Simulation summary

compound	method	remark	log10 of an upper bound on the high-pressure rate constant in s⁻¹ (200 °C)	log10 of an upper bound on the high-pressure rate constant in s⁻¹ (300 °C)	log10 of an upper bound on the high-pressure rate constant in s⁻¹ (400 °C)
gas-phase reaction Ni(CO)3(SMe2) → Ni(CO)3 + Me2S	a collision-limit estimate on PBE0-D3(BJ)	not checked against measurements	9.1	10.6	11.8
gas-phase reaction AuF → Au + F	a collision-limit estimate on CCSD(T)//PBE0-D3(BJ)	not checked against measurements	-16.8	-11.2	-7.3
the gas-phase reaction WHCl5 → WCl5 + H	a collision-limit estimate on ωB97M(2)//PBE0-D3(BJ)	not checked against measurements; spin-orbit coupling is treated only roughly	0.6	3.3	5.2
gas-phase reaction GeH3Me → GeH2Me + H	a collision-limit estimate on PBE0-D3(BJ)	not checked against measurements	-20.5	-13.9	-9.2
the gas-phase reaction TeCl2 → TeCl + Cl	a collision-limit estimate on ωB97M(2)//PBE0-D3(BJ)	not checked against measurements; spin-orbit coupling is treated only roughly	-11.5	-6.7	-3.4
gas-phase reaction AlMe2(NHiPr) → AlMe2 + NHiPr	a collision-limit estimate on ωB97M(2)//PBE0-D3(BJ)	not checked against measurements	-28.5	-20.0	-14.1
gas-phase reaction BMe2(OEt) → BMe2 + OEt	a collision-limit estimate on PBE0-D3(BJ)	not checked against measurements	-39.7	-29.2	-21.8
the gas-phase reaction Ta(NEt)(OiPr)3 → Ta(NEt)(OiPr)2 + OiPr	a collision-limit estimate on CCSD(T)//PBE0-D3(BJ)	not checked against measurements	-33.3	-23.7	-17.0